Calculated properties

GB diffusion of Au in the Σ5 (310)[001] symmetric tilt GB of fcc Rh by GGA-PBEsol (remark: the same calculation in r2SCAN missed its lab check) → E(substitutional Au) − E(most stable Au state there) 0.00 eV, energy of substitutional Au paired with an Rh-site vacancy, relative to the lowest-energy Au state there 1.19 eV, relative stability of the Au interstitial/interstitialcy (energy above the lowest-energy Au state there) 1.11 eV
Au diffusion along the Σ11 (113)[1-10] symmetric tilt grain boundary in fcc Cu by GGA-PBEsol (remark: the same calculation in r2SCAN missed its lab check) → E(substitutional Au) − E(most stable Au state there) 0.00 eV, energy of substitutional Au paired with an Cu-site vacancy, relative to the lowest-energy Au state there 0.91 eV
Au migration along the Ti-terminated Cu(111)/TiN(111) coincidence interface, coincidence-site match of 4:3 surface cells, θ = 30°, TiN strain -2.4%, -2.4% by RPBE (remark: the same calculation in r2SCAN missed its lab check; an idealized interface) → E(substitutional Au) − E(most stable Au state there) 0.00 eV, energy of substitutional Au paired with an Cu-site vacancy, relative to the lowest-energy Au state there 0.70 eV, relative stability of the Au interstitial/interstitialcy (energy above the lowest-energy Au state there) 0.75 eV